Simulation summary

Q: What does rev-vdW-DF2 give for TaI adsorbed on Si-terminated TaSi2(10-12) precovered with 15.7 Si per nm² (1.53 nm² cell) (remark: this method missed its lab check on clean surfaces; the surface itself rearranges; the layer rearranges into a lower form than its reference; the layer is metastable)?
A: The formation energy E_f with respect to solid tantalum and gaseous HI and H2 is -2.14 eV and the change in adsorbate binding energy from the clean surface (positive = weakened, negative = strengthened) is -0.42 eV.

Q: What does DD-PBE0 on HSE06 geometries give for a defect pair of Hf-site Zr and an interstitial Cu atom in baddeleyite-type hafnium oxide (charge 0, spin 1/2, about C1 symmetry, nucleus: Hf with 7 O at 2.04 to 2.25 Å, 3.41 Å from the atom with the most spin) (remark: hardly checked against measurements for such a metal; this charge is never the stable one; the isotropic part lacks core polarization)?
A: The isotropic hyperfine coupling constant of ¹⁷⁷Hf is 21.3 MHz and the axial part (A∥ − A_iso)/2 of the ¹⁷⁷Hf hyperfine tensor is -0.63 MHz.

Task: estimate the rev-vdW-DF2 result for the band of the O-H stretch of weakly hydrogen-bonded OH bonded to Si (one mode per cell) at the reacting site after the step O-MoCl4* + H2S → O-MoCl3(SH)* + HCl (earlier: MoCl5 binds at O-H and loses Cl as HCl) on alpha-cristobalite SiO2 (101) surface carrying 4.9 × 10¹⁴ single silanols/cm² (1.6 nm² per periodic cell) (remark: such values missed their lab check in r2SCAN+rVV10; the product may have lower forms).
Answer: harmonic vibrational wavenumber ν̃ 3530 cm^-1

Q: What does RPBE//r2SCAN+rVV10 give for the etch step (*Sb)2(*SbBr)GaBr → the surface without it + GaBr(g) (GaBr leaving; once the site has reacted with 1 Br2) on pristine GaSb(110) surface (1.58 nm² slab cell) (remark: not checked against measurements; it's only for a move to another site)?
A: The reaction energy to the adsorbed products, before desorption is 0.44 eV.

Q: What does r²SCAN give for a Ga atom (bonded to 5 O; to 4 O without the defect; 2.44 Å from the defect) at interstitial H (charge -1; as a hydroxyl; nearest metals Ga at 2.4 Å, Ga at 2.6 Å, Zn at 2.7 Å, Ga at 3.0 Å and Ga at 3.2 Å) in non-crystalline Ga-Zn oxide of metal composition Ga:Zn = 5:1 (remark: such values missed their lab check; a learned potential made the glass; metals trap two of the electrons; includes a lasting rearrangement of the glass)?
A: The ⁷¹Ga QCC (C_Q) is 10.2 MHz and the EFG tensor asymmetry is 0.31.

Task: estimate the DD-r2SCAN result for a defect pair of Si-site Sc and Si-site vanadium in 4H-silicon carbide (P63mc, hexagonal) (both defects at cubic (k) sites of the Si sublattice, net magnetic moment 1 μB at q = +1 and 0 μB at q = 0, not the lowest-energy form but a metastable one at q = 0) (remark: the carrier changes its orbital on the way; from an extrapolated curve; such barriers missed their lab check, and real ones can be far lower).
Answer: hole capture barrier Eb (classical, CCD, initial charge state q = 0) 0.01 eV

Task: estimate the rev-vdW-DF2 result for the elementary step SiI* → I* + Si* on the Si-terminated Mo5Si3(110) slab (remark: not checked against measurements).
Answer: ΔrE for separately adsorbed species -0.40 eV

Q: What does r2SCAN ΔSCF on r2SCAN+rVV10 geometries give for a C atom (bonded to 2 H, N and C; one of 4 alike) of intact adsorbed Hf(NEtMe)4 on Si(100)(2×1) with 0.5 ML OH and 0.5 ML H paired on each dimer, with OH confined to one side of the row (adsorption density 0.42 nm⁻²) (remark: not checked against measurements; the surface is metastable, as it has a lower form; at best metastable, as a reacted form is lower)?
A: The carbon 1s core-electron binding energy shift (ΔCEBE) from C bonded to 2 H, N and C in gaseous tetrakis(ethylmethylamino)hafnium is -0.74 eV, the C 1s initial-state shift vs. C bonded to 2 H, N and C in gas-phase Hf(NEtMe)4 is 0.24 eV and the final-state part of the C 1s CLS vs. C bonded to 2 H, N and C in gas-phase TEMAH is -0.98 eV.

Q: What does ωB97M-V/C-PCM//B3LYP-D4 give for the aqueous cleavage of the Si-C bond of SiF3-CH2Si(OH)3 (a cluster model of SiC or SiCO) by water (3 further explicit waters, in pure water, an alternative to the lowest path found, associative path) (remark: this method missed its lab check)?
A: The overall free-energy barrier ΔG‡ (25 °C, largest climb from the reactants or any earlier minimum) is 162.1 kJ/mol.

Q: What does transition-state theory on CCSD(T)//PBE0-D3(BJ) give for the gas-phase reaction AlH2Me → AlH + CH4 (remark: not checked against measurements)?
A: The log10 k_uni (s⁻¹) in the high-pressure limit at 200 °C is -20.5, the log10 k_uni (s⁻¹) in the high-pressure limit at 300 °C is -14.5 and the log10 k_uni (s⁻¹) in the high-pressure limit at 400 °C is -10.3.

Q: What does r²SCAN give for a Ga atom (bonded to 4 O; 3.16 Å from the defect) at an O vacancy (charge +2; the missing O was bonded to 1 In and 3 Ga; nearest metals Ga at 1.8 Å, Ga at 2.3 Å, In at 2.8 Å, Ga at 3.2 Å and Ga at 3.5 Å) in non-crystalline In-Ga oxide of metal composition In:Ga = 1:2 (remark: such values missed their lab check; a learned potential made the glass)?
A: The ⁷¹Ga QCC (C_Q) is 21.8 MHz and the EFG tensor asymmetry is 0.47.

Q: What does HSE06 ΔSCF on r2SCAN geometries give for a defect pair of a substitutional Ge impurity and a substitutional N impurity in cubic diamond (carbon) (charge +1, atom: N with 3 C at 1.52 Å and 1 Ge at 1.79 Å, part of the defect) (remark: such values missed their lab check; one k-point can split like atoms by about 0.3 eV)?
A: The N 1s XPS chemical shift vs. N on the C site (q = +1) is -0.97 eV.

Q: What does r2SCAN+rVV10 give for Ge-alloyed polar Pca2₁ Hf0.25Zr0.75O2 with Ge on 3.12% of cation sites (zero stress, single Zr24Hf7GeO64 SQS, homogeneous polarization switching via the tetragonal phase)?
A: The VTS per cation is 33.80 Å³ and the calculated VBM–CBM gap (at the transition state) is 4.7 eV.

Q: What does optB88-vdW//rev-vdW-DF2 give for the reaction N2H4* → NH2NH* + H* on Ir(211) precovered with 1.6 (EtCp) per nm² (1.82 nm² cell) (remark: the same calculation in rev-vdW-DF2 missed its lab check on clean surfaces' barriers; any barrier to entering the layer is left out)?
A: The ETS relative to the gas-phase reactant is -0.98 eV.

Task: estimate the r2SCAN+rVV10 result for an individual Os atom on the (100) surface of Pt (remark: this method missed its lab check on metal adatoms; one such structure, met by chance).
Answer: adsorption energy referenced to the free atom, for the incorporated or reconstructed state -7.194 eV

Q: What does r2SCAN with semicore states give for an O atom (bonded to 3 In at 2.11 to 2.17 Å) in non-crystalline In-Ga oxide of metal composition In:Ga = 3:1 (non-defective cell, melt-quench realization 6) (remark: such values missed their lab check; a learned potential made the glass)?
A: The ¹⁷O quadrupolar coupling constant C_Q is 4.44 MHz.

Task: estimate the rev-vdW-DF2 result for SiH3SiH2 adsorbed on Si-terminated IrSi(011) (axes b < a < c) precovered with 2.5 CH2CHCH2 per nm² (slab cell with a surface area of 1.57 nm²).
Answer: minimum adsorbate–surface Si–Ir distance 2.35 Å, minimum adsorbate–surface H–Ir distance 1.71 Å, longest Si-H bond length in the adsorbate 1.77 Å and adsorbate Si–Si bond length 2.35 Å

Task: estimate the r2SCAN+rVV10 result for CF2 adsorbate on bixbyite Y2O3(111) bearing 9.3 F per nm² from fluorination (molecular adsorption, coverage 0.52 nm⁻²) (remark: one of several forms of this termination; at best metastable, as a reacted form is lower in r2SCAN+rVV10).
Answer: net QTAIM charge of the adsorbate -0.18 e and vacuum level shift upon adsorption 0.45 eV

Q: What does transition-state theory on PBEsol with r2SCAN+rVV10's prefactor give for a single manganese adatom on silver (111) subjected to 1.5% in-plane biaxial compression (remark: not checked against measurements; only a scale, as the barrier is under 3 kT)?
A: The Γ_hop per path in the easiest direction at 25 °C is 2.2e+11 s⁻¹, the Γ_hop per path in the easiest direction at 100 °C is 3.3e+11 s⁻¹, the Γ_hop per path in the easiest direction at 250 °C is 5.1e+11 s⁻¹ and the Γ_hop per path in the easiest direction at 400 °C is 6.6e+11 s⁻¹.

Task: estimate the r2SCAN molecular dynamics result for one impact of a neutral 25 eV He atom on clean W(100) surface (normal incidence, impact parameters 1.81 and 1.89 Å to two top-layer W atoms, slab at 0 K, depth measured from the topmost host atom, positive inward) (remark: one trajectory, not a mean).
Answer: depth of the incident particle at 12.2 fs 0.87 Å, depth of the incident particle at 14.5 fs 1.48 Å, depth of the incident particle at 24.6 fs 3.88 Å, depth of the incident particle at 38.6 fs 3.09 Å, depth of the incident particle at 75.2 fs 3.90 Å and depth of the incident particle at 122.8 fs 1.69 Å

Q: What does RPBE//r2SCAN+rVV10 give for the reaction OH(surface) + HCl(g) → Cl(surface) + H2O(g) on hydroxylated α-Al2O3(1-102), with 4.1 terminal OH and 4.1 bridging OH per nm², after replacing 5.8 OH per nm² by Cl (1.22 nm² slab cell) (remark: not checked against measurements; a rebuilt layer, which a real surface needn't reach; the starting surface has a lower form)?
A: The avg. reaction energy, initial coverage 2.5 nm⁻², final coverage as stated is 0.26 eV.

Q: What does r2SCAN ΔSCF on HSE06 geometries give for an O atom (bonded to 1 H at 1.00 Å and 2 Ge at 1.85 to 1.93 Å; bonded to the added H; 1.7 Å into the amorphous GeO2 from the interface) at interstitial H (charge +1; 1.7 Å into the amorphous GeO2 from the interface) in a stack of GeO2-covered Ge(001) (remark: atoms' shifts narrowly missed their lab check; one small model of the interface)?
A: The EB(O 1s, with defect) − EB(O 1s, same atom without defect) is 2.65 eV.

Task: estimate the ωB97M-V on a saddle from the learned potential OrbMol-v2 result for the gas-phase protolysis Ru(CH3)Cp(CO)2 + HCOOH → Ru(HCOO)Cp(CO)2 + CH4 (remark: not checked against measurements; DFT didn't confirm this saddle).
Answer: electronic energy of the transition state for step 2 of 2 on the singlet pathway relative to the separated reactants 99.9 kJ/mol

Task: estimate the HSE06 result for a defect pair of Ga-site Cd and an interstitial F atom in wurtzite gallium nitride (minimum-energy configuration at every charge state) (remark: not checked against measurements).
Answer: formation enthalpy change ΔHf of the defect (q = -1, EF = E_VBM) at -1.5% hydrostatic volumetric strain 312 meV, formation enthalpy change ΔHf of the defect (q = -1, EF = E_VBM) at +1.5% hydrostatic volumetric strain -304 meV, ΔE_form (-2% biaxial strain, (001) plane, q = -1, EF at VBM) 557 meV, ΔE_form (+2% biaxial strain, (001) plane, q = -1, EF at VBM) -726 meV, strain-induced shift in formation energy for the lowest-energy defect orientation, uniaxial stress along [100], -1% strain, q = -1, EF = E_VBM 48 meV and strain-induced shift in formation energy for the lowest-energy defect orientation, uniaxial stress along [100], +1% strain, q = -1, EF = E_VBM -145 meV